AgSbTeSe [R3m] by RPBE (remark: doubtful) => density of states within about 0.2 eV of the Fermi energy 0.107 states/eV per atom
NbSi4C5 [I-4m2], +1% uniaxial strain along [001] by GFN1-xTB (tight binding) => density of states within about 0.2 eV of the Fermi energy 0.443 states/eV per atom, strain energy per atom 0.624 meV per atom, uniaxial normal stress (compression negative) 1.997 GPa
α-Zr, +3% biaxial strain in the (10-10) plane by DFT (PBEsol) => density of states within about 0.2 eV of the Fermi energy 1.155 states/eV per atom, half-trace of the in-plane stress tensor (compression negative) 4.687 GPa
VMoO2 [P-3m1] by DFT (PBEsol) (remark: doubtful) => density of states within about 0.2 eV of the Fermi energy 0.590 states/eV per atom, average band velocity magnitude at EF 5.545 10⁵ m/s
CrMnY2O6 [P-6m2] by DFT (r2SCAN) => density of states within about 0.2 eV of the Fermi energy 0.130 states/eV per atom, spin polarization ratio near the Fermi energy 100 %, highest spin magnetic moment among all atomic sites 3.188 Bohr magnetons
Co2Mn [P-3m1] by DFT (PBE) => density of states within about 0.2 eV of the Fermi energy 1.543 states/eV per atom, average band velocity magnitude at EF 2.878 10⁵ m/s
PdAu3Sn [P3m1], -1.5% biaxial strain in the (0001) plane by revTPSS => density of states within about 0.2 eV of the Fermi energy 0.434 states/eV per atom
MoN [P6_3/mmc], at 12 GPa by DFT (LDA) => density of states within about 0.2 eV of the Fermi energy 0.377 states/eV per atom
Fe2BSb [P21], +2.25% biaxial strain in the (001) plane by RPBE => density of states within about 0.2 eV of the Fermi energy 0.615 states/eV per atom, spin polarization ratio near the Fermi energy -38.00 %, highest spin magnetic moment among all atomic sites 2.299 Bohr magnetons
CuGaO2 [R3m] by WC => density of states within about 0.2 eV of the Fermi energy 0.355 states/eV per atom, average band velocity magnitude at EF 1.803 10⁵ m/s
La2MgGe2 [P4/mbm], -1% uniaxial strain along [110] by DFT (PBEsol) => density of states within about 0.2 eV of the Fermi energy 0.386 states/eV per atom, strain energy per atom 0.909 meV per atom, uniaxial normal stress (compression negative) -1.043 GPa
VTaS5 [Pm] by SCAN => density of states within about 0.2 eV of the Fermi energy 0.407 states/eV per atom, highest spin magnetic moment among all atomic sites 1.098 Bohr magnetons
In2AuCu2 [P3m1] by DFT (PBEsol) => density of states within about 0.2 eV of the Fermi energy 0.257 states/eV per atom
MoNbS3Se [P3m1], at 1 GPa by DFT (r2SCAN) => density of states within about 0.2 eV of the Fermi energy 0.436 states/eV per atom
NiPdCoFe [Pmmm], -3% uniaxial strain along [010] by DFT (PBEsol) => density of states within about 0.2 eV of the Fermi energy 0.735 states/eV per atom, spin polarization ratio near the Fermi energy -61.31 %, highest spin magnetic moment among all atomic sites 2.898 Bohr magnetons, strain energy per atom 4.805 meV per atom, uniaxial normal stress (compression negative) -4.114 GPa
AlInB2N4 [P3m1] by rev-vdW-DF2 => density of states within about 0.2 eV of the Fermi energy 0.058 states/eV per atom
MoNbGe2Si2 [F222] by DFT (LDA) => density of states within about 0.2 eV of the Fermi energy 0.470 states/eV per atom
TiAl3-type Ni3Ta by WC => density of states within about 0.2 eV of the Fermi energy 0.371 states/eV per atom, average band velocity magnitude at EF 4.418 10⁵ m/s
TiTa2CN2 [Amm2] by DFT (LDA) => density of states within about 0.2 eV of the Fermi energy 0.480 states/eV per atom
PtGe [F-43m] by DFT (LDA) => density of states within about 0.2 eV of the Fermi energy 0.418 states/eV per atom, average band velocity magnitude at EF 9.596 10⁵ m/s, total energy with respect to the Pnma structure 394.3 meV per atom
Cd4PtRh [I4/mmm] by DFT (PBEsol) (remark: doubtful: the k-mesh, or the interpolation on it, may be too coarse) => density of states within about 0.2 eV of the Fermi energy 0.350 states/eV per atom
VZnBaO4 [I4mm], at 2.5 GPa by DFT (LDA) => density of states within about 0.2 eV of the Fermi energy 0.392 states/eV per atom
ZnNi3B [Pm-3m] by DFT (PBE) => density of states within about 0.2 eV of the Fermi energy 0.716 states/eV per atom
CoTiSi [P-62m], -3% biaxial strain in the (0001) plane by DFT (PBE) => density of states within about 0.2 eV of the Fermi energy 0.592 states/eV per atom